Computed values

Crystal; Symmetry; System; Method; Remark; Result
amorphous SiO₂ surface bearing 4.1 OH per square nanometre; -; etch step (*O)2Si(OH)2 + HF(g) → (*O)2SiF(OH) + H2O(g) (HF replacing OH), initial d(Si–O) = 1.60, 1.63, 1.64, 1.64 Å at one Si site, 1.45 nm² supercell; transition-state theory on RPBE//r²SCAN+rVV10; "r2SCAN+rVV10 missed its lab check on barriers; one patch of a glass that a learned potential made; one site of one small amorphous model; the surface is metastable, as it has a lower form"; "base-10 logarithm of the forward rate constant in s⁻¹ at 25 °C, with the adsorbed state as the initial state -6.0; base-10 logarithm of the forward rate constant in s⁻¹ at 250 °C, with the adsorbed state as the initial state 1.8; base-10 logarithm of the forward rate constant in s⁻¹ at 600 °C, with the adsorbed state as the initial state 5.9"
H–Si(100)(2×1) with one Si–H bond per dimer atom; -; "C atom (in C7H9Mn; bonded to 3 H and C) of the adsorbed product of the step Si-H* + Mn(EtCp)2 → Si-Mn(EtCp)* + EtCpH, θ = 0.85 nm⁻²"; r²SCAN on r²SCAN+rVV10 geometries; the product may have lower forms; "Q_Bader of C (ground state) 0.02 e; Bader charge of C with the core hole (hole charge included) -1.12 e; screening electrons gained by the adsorbate with the core hole (Bader count, which overstates charge transfer) 0.14"
3-atom silver nucleus on the surface of monolayer MoSe₂; -; lowest-energy structure lying parallel to the surface; r²SCAN+rVV10; the program warned about an electronic state; "shortest intracluster Ag–Ag distance 2.62 Å; distance to the nearest surface Se atom 2.80 Å; net Bader charge of the cluster 0.43 e; total Hirshfeld spin moment of the cluster 0.4 μ_B; metal–support adhesion energy of the whole cluster, with the free cluster held in its adsorbed shape (positive if bound) 1.59 eV"
freestanding (0001)-oriented α-Al₂O₃ (corundum structure, R3̄c) film 7 cation layers thick; -; indexed on a 4.8 × 4.8 × 13.0 Å cell, 2×2 cell, bare, doped with 2 N for O and 1 O vacancy per 78 Å² cell, dopants in the outermost cation layer; PBEsol on r²SCAN+rVV10 geometries; the same calculation in r2SCAN+rVV10 missed its lab check; energy change on dopant segregation from the middle of the slab (negative if energetically preferred) -0.513 eV per N
4H-silicon carbide; P6₃mc, hexagonal; O in an interstitial position complexed with a S-for-C substitution (Oᵢ–S_{C}), 4H polytype, charge +1, spin 1/2, on the quasi-cubic site of C, about C1 symmetry, nucleus: O with 3 Si at 1.67 to 1.78 Å, part of the defect, 2.1 Å from the atom with the most spin; r²SCAN on HSE06 geometries; "this charge is never the stable one; in a test radical the isotropic part was over 25% off the all-electron value"; "¹⁷O isotropic hyperfine coupling constant -92.6 MHz; A_dip(¹⁷O) (A∥ = A_iso + 2A_dip) -20.0 MHz"
monoclinic HfO2; P21/c; Nb on Hf's site next to Si on Hf's site, charge -1, C1 symmetry, atom: the defect's Si, with 5 O as neighbours; RPBE at r²SCAN's lattice; -; highest local vibrational mode (LVM) frequency with only this atom allowed to move 502 cm^-1
A-lanthana; -; O interstitial complexed with a Zr-for-La substitution (Oᵢ–Zr_{La}), charge +2, spin 1/2, about C1 symmetry, nucleus: Zr with 6 O at 2.05 to 2.33 Å, part of the defect, 2.33 Å from the atom with the most spin; DD-PBE0 on HSE06 geometries; -; "CQ(⁹¹Zr) -55.6 MHz; site spin magnetisation (Voronoi-cell integration) -0.010 electrons"
amorphous InGaZnO4 of low density (5.53 g/cm³); -; "H atom (neighbours Ga at 1.66 Å (which has 3 O), In at 2.17 Å (3 O), In at 2.34 Å (5 O); nearest O at 2.54 and 2.73 Å) at an O vacancy holding one H (charge 0; as H on metal; the missing O was bonded to 2 In, 1 Ga and 1 Zn; nearest metals Ga at 1.8 Å, In at 2.0 Å, In at 2.5 Å, Zn at 2.6 Å and In at 3.2 Å)"; HSE06 on r²SCAN geometries; "a learned potential made the glass; this form is never the stable one in HSE06"; s-channel spin population in the atom's projector augmented-wave sphere 0.024 electrons